{"formula": "(101)-oriented α-cristobalite SiO₂ with a single-silanol surface concentration of 4.9 × 10¹⁴ cm⁻²", "case": "Br atom (in Br2Sb; bonded to Sb; one of 2 alike) of the adsorbed product of the step O-H* + SbBr3 → O-SbBr2* + HBr, coverage = 0.61/nm2", "xc": "HSE06 ΔSCF on r2SCAN+rVV10 geometries", "remark": "not checked against measurements; the product may have lower forms; less sure, as electrons probably drifted into a level that the hole pulls down", "ΔBE(Br 3d5/2) vs. Br bonded to Sb in SbBr₃(g) [eV]": -0.94}
{"formula": "bare, unpassivated amorphous Al₂O₃", "case": "Br atom (bonded to Al of the surface) of reacted HBr (split into Br (on Al) and H (on O)), coverage = 0.90/nm2", "xc": "r2SCAN ΔSCF on r2SCAN+rVV10 geometries", "remark": "not checked against measurements; one small patch, and a learned potential made the glass; other products may be lower", "ΔBE(Br 3d5/2) vs. Br bonded to H in HBr(g) [eV]": -2.74, "initial-state contribution to the Br 3d5/2 core-level shift relative to Br bonded to H in gas-phase HBr [eV]": -1.21, "final-state contribution to the Br 3d5/2 core-level shift relative to Br bonded to H in gas-phase HBr [eV]": -1.53}
{"formula": "CoSi₂(111) without adsorbates, its outer trilayer consisting of one Co plane between two Si planes", "case": "Br atom (bonded to Si and Co of the surface; one of 2 alike) of reacted SiBr4 (split into Br2Si (on Co and Si) and 2 × Br (on Co and Si)), coverage = 0.91/nm2", "xc": "r2SCAN ΔSCF on r2SCAN+rVV10 geometries", "remark": "not checked against measurements; other products may be lower", "ΔBE(Br 3d5/2) vs. Br bonded to Si in SiBr₄(g) (adsorbate-free surface work function Φ added) [eV]": -2.34, "Br 3d5/2 BE shift, initial-state part (adsorbate-free surface WF added, reference: Br bonded to Si in gas-phase SiBr₄) [eV]": 0.52, "Br 3d5/2 BE shift due to final-state effects, referenced to Br bound to Si in SiBr₄ vapor (WF of the adsorbate-free surface added to the BE) [eV]": -2.86}
{"formula": "β-Si₃N₄(0001) slab with 6.0 F and 6.0 NH per nm² on its surface", "case": "Br atom (bonded to Hf; one of 4 alike) of intact adsorbed HfBr4, coverage = 0.67/nm2", "xc": "PBEsol ΔSCF on r2SCAN+rVV10 geometries", "remark": "not checked against measurements", "ΔBE(Br 3d5/2) vs. Br bonded to Hf in HfBr₄(g) [eV]": -1.32}